We ran r2SCAN+rVV10 on Zr4V3CrGe4 (C2/m) (at 15 GPa) and found that its atomic volume is 15.3 Å³ per atom.

When orthorhombic Al3In2As5 (Imm2) is calculated with PET-MAD-S 1.6 (machine-learned potential), the atomic volume is 24.9 Å³ per atom.

We ran DFT-r2SCAN on Mn2FeNi (Pmm2) (at 4 GPa) and found that its atomic volume is 10.1 Å³ per atom.

We ran mBEEF on cubic SnTi3 (Pm-3n) and found that its atomic volume is 17.6 Å³ per atom.

When rhombohedral Zn5Be2S5Te2 (R3m) is calculated with r2SCANh+SOC, the atomic volume is 20.6 Å³ per atom.

We ran DFT-PBEsol on LiAgAl2Se3Te (P1) and found that its atomic volume is 24.8 Å³ per atom.

When Ge2Sn3S7Se3 (P3m1) is calculated with rVV10, the atomic volume is 23.3 Å³ per atom.

When monoclinic Ga2Na2SSe3 (C2) is calculated with HISS, the atomic volume is 25.3 Å³ per atom.

When orthorhombic BeCaBaSb2 (Cmc21) (pressure: 1 GPa) is calculated with DFT-PBEsol, the atomic volume is 28.2 Å³ per atom.

When triclinic Sn2Zn2Cu4Se7S (P1) (pressure: 3 GPa) is calculated with DFT-r2SCAN, the atomic volume is 21.7 Å³ per atom.

We ran PET-OMAD-S (machine-learned potential) on orthorhombic Al2GaAs2Sb (Imm2) (+2.4% (010) biaxial strain) and found that its atomic volume is 25.6 Å³ per atom.

When tetragonal Al3Pt2Rh (P4/mmm) is calculated with PET-MAD-S 1.6 (machine-learned potential), the atomic volume is 14.1 Å³ per atom.